{"formula": "clean Ru(0001)", "case": "ordered monolayer of the phosphonic acid C11H26NO3P (R-PO(OH)2 → RPO3H* + ½ H2, R = 11-aminoundecyl), Γ = 3.17 molecules nm⁻², 1/cell", "xc": "optB88-vdW on rev-vdW-DF2 geometries", "remark": "this kind of calculation missed its lab check; such changes were mostly too negative; noisy by about 0.05 eV", "work function change upon coating [eV]": -2.59}
{"formula": "F-terminated Si0.5Ge0.5(100)-(2×1) surface with one F per dimer atom", "case": "etch step (*Si)2(*SiF)GeF → the surface without it + GeF2(g) (GeF2 leaving, with its neighbour's F), one Ge at the site coordinated before the step to F at 1.74 Å and Si at 2.40, 2.41 and 2.46 Å, 1.22 nm² simulation cell", "xc": "rev-vdW-DF2//r²SCAN+rVV10", "remark": "r2SCAN+rVV10 missed its lab check on desorption; for the first to leave a perfect terrace; one random arrangement of the alloy; other bonds change too", "overall reaction energy to the desorbed products [eV]": 3.37}
{"formula": "am-InGaZnO4", "case": "Zn atom (neighbours O at 1.89, 1.94 and 2.08 Å; H at 1.66 Å; nearest metal Zn at 2.98 Å; 1.66 Å from the defect) at an O vacancy holding one H (charge -1; as H on metal; the missing O was bonded to 1 In and 3 Zn; nearest metals Zn at 1.7 Å, Zn at 1.9 Å, Zn at 2.6 Å, In at 3.1 Å and Ga at 3.3 Å)", "xc": "LAK on r²SCAN geometries", "remark": "such values missed their lab check; a learned potential made the glass; metals trap two of the electrons, and in HSE06 such forms are almost never as stable as charge +1", "electric quadrupole interaction constant C_Q(⁶⁷Zn) [MHz]": 23.1, "asymmetry ηQ of the quadrupole coupling tensor": 0.51}
{"formula": "α-cristobalite SiO2(101) with 4.9 single silanols per nm²", "case": "reaction O-HfBr3* + NH3 → O-HfBr2(NH2)* + HBr (co-reactant's ligand exchange; following O-H* + HfBr4 → O-HfBr3* + HBr; the grafted Hf is bonded to one O and one OH of the surface), 1.63 nm² cell", "xc": "r²SCAN+rVV10", "R(Hf-N) in the transition-state geometry, new bond [Å]": 2.11, "R(H-O) in the transition-state geometry, new bond [Å]": 1.09, "R(H-Br) in the transition-state geometry, new bond [Å]": 1.53, "TS bond length of the N–H bond that is cleaved [Å]": 1.48, "TS bond length of the O–H bond that is cleaved [Å]": 1.52, "TS bond length of the Hf–Br bond that is cleaved [Å]": 4.23}
{"formula": "In-Ga-Zn oxide (amorphous, 3:1:1 metal atomic ratio)", "case": "Ga atom (bonded to 4 O; 3.07 Å from the defect) at interstitial H (charge -1; as H on metal; nearest metals Ga at 1.6 Å, Ga at 2.1 Å, Ga at 3.1 Å, In at 3.2 Å and In at 3.2 Å)", "xc": "HSE06 on r²SCAN geometries", "remark": "such values missed their lab check; a learned potential made the glass; usually not the lowest form at this charge", "NQCC C_Q for Ga-71 [MHz]": -27.3}
{"formula": "2H-WSe2", "sg": "P63/mmc", "case": "Re on W's site, 2H polytype, at the measured lattice, charge +1, atom: W with 6 Se at 2.52 to 2.53 Å, 3.3 Å from the defect", "xc": "HSE06 ΔSCF on r²SCAN geometries", "remark": "such values missed their lab check, which had only other elements", "W 4f binding energy shift with respect to the pristine bulk [eV]": 0.47}
{"formula": "HNEtMe adsorbed on amorphous HfO2 with 6.7 OH per nm²", "case": "undissociated, 0.84 molecules/nm²", "xc": "r²SCAN+rVV10", "remark": "one small patch, and a learned potential made the glass", "E_def(surface) [eV]": 0.27, "adsorbate strain energy (distortion/interaction analysis) [eV]": 0.03, "interaction energy of adsorbate and substrate frozen in their adsorbed geometries [eV]": -1.69, "change in nonlocal dispersion energy on adsorption [eV]": -0.46}
{"formula": "bilayer of α-In2Se3-type Ga2Se3 (fourfold side up) on α-In2Se3-type Ga2Se3 (fourfold side down) midway between AbBcA BaCcB and AbBcA CbAaC stacking", "case": "site letters run upward through the stack, cations lowercase and anions uppercase", "xc": "HSE06-D3(BJ) on r²SCAN+rVV10 geometries", "remark": "not checked against measurements; sensitive to the layer spacing, which this method didn't relax", "ΔE vs. AbBcA BaCcB stacking [meV per unit cell]": 26.98}
{"formula": "N diffusion toward the bulk at the tetragonal MoSi2(112) surface with Si termination", "case": "θ_N = 1.2 atoms/nm², lowest surface minimum → lowest subsurface minimum ≤ 2.15 Å deep", "xc": "RPBE + harmonic transition-state theory on rescaled rev-vdW-DF2 geometries and vibrations", "remark": "not checked against measurements", "log₁₀ rate constant (s⁻¹) at 200 °C": -11.3, "log₁₀ rate constant (s⁻¹) at 300 °C": -7.1, "log₁₀ rate constant (s⁻¹) at 400 °C": -4.0}
{"formula": "Ge(100)-(2×1), with one OH and one H on each dimer, and every OH on the same side of the row", "case": "band of the bend of OH bonded to Ge (the lower in wavenumber of 2 such; one mode per cell) at the reacting site after the step O-H* + HfCl4 → O-HfCl3* + HCl, 1.3 nm² cell", "xc": "DFT (PBEsol)", "remark": "the product may have lower forms", "harmonic vibrational wavenumber ν̃ [cm^-1]": 880}
{"formula": "wurtzite gallium nitride", "case": "manganese at the gallium position next to a vacant gallium site (Mn_Ga–Va_Ga), spin-polarized, total moment 1 μB at charge state +2 and 2 μB at charge state +1", "xc": "HISS", "remark": "the spin is unsure; may be a broken-symmetry spin state; such barriers missed their lab check, and real ones can be far lower", "electron capture barrier from Marcus theory (initial charge state +2) [eV]": 1.73, "classical barrier to hole trapping by the defect in charge state +1, from configuration-coordinate curves [eV]": 0.03, "Marcus-theory energy barrier to hole capture, initial charge +1 [eV]": 0.03}
{"formula": "tantalum", "sg": "Im-3m, #229", "case": "randomly placed interstitial N atoms, 6.0 defects per 100 lattice sites", "xc": "DFT (PBEsol)", "closest N···N contact [Å]": 2.93, "smallest separation between any nitrogen atom and its nearest tantalum neighbour [Å]": 1.93, "closest Ta···Ta contact [Å]": 2.59}
{"formula": "interstitial H near the interface of amorphous HfO2 on amorphous In3GaZn2O8", "case": "2.9 Å into the amorphous HfO2 from interface 2, bonded to 1 O at charge +1, bonded to 2 Hf + 1 Zn at charge -1, Fermi level at the VBM of amorphous In3GaZn2O8, against H2 molecules", "xc": "hybrid DFT (HSE06)", "remark": "one site in one model; its depth differs with its charge; not checked against measurements", "E_f (q = -1) [eV]": 4.16}
{"formula": "gas-phase reaction TeCl2 + H2O → TeCl(OH) + HCl", "xc": "ωB97M-V//PBE0-D3(BJ)", "remark": "not checked against measurements; the barrier from the reactants' complex may be much higher", "Δ‡H (one step, 298 K, from separated reactants) [kJ/mol]": 52.5, "single-step activation free energy from separated reactants at 298 K and 1 bar [kJ/mol]": 96, "single-step activation free energy from separated reactants at 500 K and 1 bar [kJ/mol]": 126, "single-step activation free energy from separated reactants at 700 K and 1 bar [kJ/mol]": 156}
{"formula": "Ta-substituted TiO2 (rutile phase, 4 Ta replacing Ti, 1 Ti vacancy, 16 f.u. cell)", "case": "lowest-energy configuration in the search, zero-stress geometry, symmetry F222, a ≤ b along the parent rutile axes", "xc": "PBEsol on r²SCAN+rVV10 geometries", "remark": "this method missed its lab check; the rutile cell can't hold a distortion that may lower it", "high-frequency dielectric constant along a": 6.66, "electronic dielectric constant ε∞ along b": 6.66, "high-frequency dielectric constant along c": 7.57}
{"formula": "slab model of the orthorhombic Pca21 ZrO2 (001) surface (free-standing, 6 cation layers)", "case": "polarization axis c, -3% applied biaxial strain, adsorbate-free, faces identified by their as-cleaved polarity", "xc": "r²SCAN+rVV10", "remark": "not checked against measurements; the film left that phase as it relaxed, and what it became depends on the search", "half the slab's total excess 2D stress along the 4.91 Å lattice vector (tensile positive) [N/m]": 2.99, "half the slab's total excess 2D stress perpendicular to the 4.91 Å lattice vector (tensile positive) [N/m]": 12.70, "abs. excess shear stress (per face, along the 4.91 Å cell axis) [N/m]": 5.85}
{"formula": "rutile germania", "case": "zirconium at the germanium position (Zr_Ge), minimum-energy configuration at every charge state", "xc": "DFT (r2SCAN)", "remark": "not checked against measurements", "lowest eigenvalue of the elastic dipole tensor in charge state 0 (positive for lattice expansion) [eV]": 11.0, "intermediate principal elastic dipole component, charge 0 (sign convention: positive = expansive) [eV]": 19.4, "maximum eigenvalue of the elastic dipole tensor Pij for q = 0 (positive = expansive) [eV]": 22.9}
{"formula": "cyclo-C(CH2CH3)(SiCl3)CHCHCHCH/NiSi(111) (Ni/Si termination)", "xc": "optB88-vdW//rev-vdW-DF2", "remark": "the same calculation in rev-vdW-DF2 missed its lab check on binding energies", "harmonic free energy of adsorption at 10 Pa and 200 °C [eV]": -0.18, "harmonic free energy of adsorption at 10 Pa and 300 °C [eV]": 0.15, "harmonic free energy of adsorption at 10 Pa and 400 °C [eV]": 0.48}
{"formula": "reaction Sc(C2H4)Cp2* → ScCp2* + C2H4* on Al/Sc-terminated Al3Sc(111)", "xc": "optB88-vdW//rev-vdW-DF2", "remark": "this method puts whole depositions too far uphill", "reaction energy for separately adsorbed reactants and products [eV]": -0.33}
{"formula": "gas-phase reaction [Cd(OiPr)2]2 → 2 Cd(OiPr)2", "xc": "a collision-limit estimate on PBE0-D3(BJ)", "remark": "not checked against measurements", "log10 of the upper limit to the high-pressure-limit rate constant (s⁻¹) at 200 °C": 3.2, "log10 of the upper limit to the high-pressure-limit rate constant (s⁻¹) at 300 °C": 6.1, "log10 of the upper limit to the high-pressure-limit rate constant (s⁻¹) at 400 °C": 8.2}
{"formula": "non-crystalline In-Ga oxide of metal composition In:Ga = 2:1", "case": "In atom (bonded to 5 O; 2.92 Å from the defect) at interstitial H (charge -1; as a hydroxyl; nearest metals Ga at 2.4 Å, In at 2.6 Å, In at 2.6 Å, Ga at 2.8 Å and In at 2.9 Å)", "xc": "HSE06 on r²SCAN geometries", "remark": "such values missed their lab check, which had only other elements; a learned potential made the glass; metals trap two of the electrons, and in HSE06 such forms are almost never as stable as charge +1", "¹¹⁵In NQCC (C_Q) [MHz]": 156}
{"formula": "amorphous Al2O3 surface bearing 7.2 OH groups per nm²", "case": "MoO2Cl2 adsorbed on a full inhibitor layer of iodoethane (bound by EtI + H* → C2H5* + HI; 4.5 per nm²), 1.11 nm² surface unit cell, gas-phase pressure of 10 Pa", "xc": "transition-state theory on HSE06-D3(BJ)//r²SCAN+rVV10", "remark": "not checked against measurements; one patch of a glass that a learned potential made; the slab has a lower form; with estimated vibrations", "common logarithm of the fraction of sites occupied by the intact molecule at equilibrium at 400 °C, disregarding reactions": -6.1}
{"formula": "β-Si3N4", "sg": "P63/m", "case": "C on Si's site, charge -3, spin 1/2, about C1 symmetry, nucleus: N with 3 Si at 1.66 to 1.89 Å, 2.51 Å from the atom with the most spin", "xc": "DD-PBE0 on HSE06 geometries", "remark": "this charge is never the stable one", "isotropic ¹⁴N hfcc [MHz]": 8.24, "nitrogen-14 anisotropic hyperfine parameter (A∥ − a)/2 [MHz]": 2.01, "¹⁴N nuclear quadrupole coupling constant [MHz]": -2.03, "net spin within the atom's Voronoi cell [electrons]": 0.035}
{"formula": "amorphous Al2O3 with an amorphous HfO2 overlayer", "case": "model's 4 O atoms bonded to three Hf and one Al in the amorphous HfO2 in a stack", "xc": "PBEsol on HSE06 geometries", "remark": "atoms' shifts narrowly missed their lab check; one small model of the interface", "average initial-state oxygen 1s core-level binding energy shift with respect to the mean line position within the amorphous HfO2 [eV]": 0.18, "minimum initial-state O 1s core-level shift relative to the mean line inside the amorphous HfO2 [eV]": 0.03, "maximum initial-state O 1s XPS chemical shift, measured from the mean peak position inside the amorphous HfO2 [eV]": 0.26}
{"formula": "the gas-phase ion-pair formation e⁻ + ZnMe(SiMe3) → ZnMe⁻ + SiMe3⁺ + e⁻", "xc": "PBE0-D3(BJ)//ωB97X-D3(BJ)", "remark": "not checked against measurements", "thermochemical threshold at 0 K [eV]": 8.27}
{"formula": "am-In2O3", "case": "In atom (bonded to 5 O; to 6 O without the defect; 2.62 Å from the defect) at an O vacancy holding one H (charge +1; as H on metal; the missing O was bonded to 4 In; nearest metals In at 1.8 Å, In at 2.6 Å, In at 2.6 Å, In at 3.6 Å and In at 3.6 Å)", "xc": "LAK on r²SCAN geometries", "remark": "such values missed their lab check, which had only other elements; a learned potential made the glass; includes a lasting rearrangement of the glass", "¹¹⁵In NQCC (C_Q) [MHz]": 298}
{"formula": "single Cu adatom on Mo-substituted Co(0001) (Mo in 1/4 of the top layer)", "xc": "transition-state theory on r²SCAN+rVV10 with RPBE's prefactor", "remark": "not checked against measurements; the added element's arrangement is assumed", "single-path hopping rate in the most favorable direction at 25 °C [s⁻¹]": 2.1e+06, "single-path hopping rate in the most favorable direction at 100 °C [s⁻¹]": 3.2e+07, "single-path hopping rate in the most favorable direction at 250 °C [s⁻¹]": 7.4e+08, "single-path hopping rate in the most favorable direction at 400 °C [s⁻¹]": 4.2e+09}
{"formula": "monoclinic gallium(III) oxide", "case": "germanium at the gallium position next to an oxygen self-interstitial (Ge_Ga–O_i), charge +1, on the Ga site with 6 O at 1.94 to 2.08 Å and the O site with 3 Ga at 1.84 to 1.94 Å, atom: O with 1 O at 1.43 Å and 2 Ga at 1.87 to 1.93 Å, bonded to the defect's own O", "xc": "HSE06 ΔSCF on r²SCAN geometries", "remark": "such values missed their lab check", "O 1s core-level shift relative to the same site in the perfect crystal [eV]": 2.63, "O 1s binding energy minus its site-averaged value in the defect-free lattice [eV]": 2.40}
{"formula": "Pca2_1 ZrO2:Ge (6.25% of cation sites) with the dopants placed in successive adjacent cation planes perpendicular to the polar phase's c axis", "case": "homogeneous switching, Pca2_1 → Pbcm → Pca2_1 with O crossing the cation planes, stress-free Zr30Ge2O64 cell", "xc": "DFT-LDA", "remark": "not checked against measurements", "energy barrier for polarization reversal [meV per formula unit]": 138.4, "energy of the switched state relative to the initial state, with the dopant sites unchanged [meV per formula unit]": 0.0, "c-axis spontaneous polarization, half the polarization change on switching [μC/cm2]": 75.3}
{"formula": "the gas-phase dissociative electron attachment e⁻ + HfCl3(OH) → HfCl2(OH) + Cl⁻", "xc": "B2GP-PLYP-D3(BJ)//ωB97X-D3(BJ)", "remark": "not checked against measurements", "thermochemical threshold at 0 K [eV]": 1.78}
{"formula": "(111) face of silicon with every top atom singly terminated by hydrogen and a subsequent HF loading of 2.6 nm⁻²", "case": "recoil ejection of H from the surface, 1.15 nm² slab at 0 K, H launched along the outward normal from 1.44 Å below the top atom, 1 bond to substrate Si", "xc": "PBEsol on r²SCAN geometries", "remark": "the same calculation in r2SCAN missed its lab check on differences between elements' cohesive energies", "single-point removal energy of neutral H with no geometry optimization [eV]": 3.65}
{"formula": "isolated neutral Nb–Os atom pair", "case": "zero of energy at infinitely separated atoms, lowest electronic state obtained", "xc": "scalar-relativistic PBE0", "remark": "not checked against measurements; lacks spin-orbit coupling, which matters here", "interatomic potential at 1.1 Å [eV]": 131.9, "interatomic potential at 1.2 Å [eV]": 77.32, "interatomic potential at 1.3 Å [eV]": 43.76, "interatomic potential at 1.4 Å [eV]": 23.15, "interatomic potential at 1.5 Å [eV]": 10.65, "interatomic potential at 1.6 Å [eV]": 3.265}